Simulation summary

- orthorhombic PbPdPt2O6 in Cmmm, orthorhombic: SCAN+rVV10 formation energy from the elements -0.86 eV per atom
- K2SrZn2Se3S in P1, P1 order with 44% unlike pairs: r2SCAN+D4 (remark: doubtful: it includes the strain energy of another functional's geometry) formation energy from the elements -1.39 eV per atom
- hexagonal FeCo7 in P-6m2, hexagonal: DFT (r2SCAN) formation energy from the elements 0.02 eV per atom
- rhombohedral Li2CaAg2As2 in R-3m, rhombohedral: hybrid DFT (HSE06) (remark: doubtful: it includes the strain energy of another functional's geometry) formation energy from the elements -0.70 eV per atom